Computed values

RPBE on r2SCAN geometries run on Mo3Si in Pm-3n, Mn on Mo's site finished: magnetic moment of Mn = 1.78 μB
RPBE on r2SCAN geometries run on Ti3SiC2 in P63/mmc, Mn migration by the vacancy mechanism, on Si's site, paired with a vacancy of Si finished: magnetic moment of Mn (in the lowest state) = 3.03 μB
PBEsol on r2SCAN geometries run on VN (vanadium nitride) in P-6m2, point defect Mn_V finished: magnetic moment of Mn = 0 μB
PBEsol on r2SCAN geometries run on Nb in Im-3m, Mn on Nb's site finished: magnetic moment of Mn = 1.79 μB